With DD-r2SCANH+SOC, we obtain for Cd2Zn3Se5 [R3m] (on the lattice of Mg2Zn3Se5) a calculated band gap E_g of 2.13 eV.
Calculations on ZrTe2 [R-3m] with HSE06+D3(BJ) yield a D(E) averaged from about 0.2 eV below to about 0.2 eV above E_F of 0.203 states/eV per atom and a Fermi-surface average of v_F of 5.896 10⁵ m/s.
With LDA, we obtain for BaIn2SnO6 [R3] a directional harmonic mean hole mass ⟨1/m_h*⟩⁻¹ of 2.563 m0.
Calculations on Al2CO [I-42d] with AM05 yield a calculated direct gap E_g,dir of 2.197 eV.